Simulation summary

Ba3Ga2Ge2 in Immm, no. 71, (0 1 0) slab, thickness t = 7.5 Å by HSEsol => average DOS within approximately ±0.2 eV of the Fermi level 0.476 states/eV per atom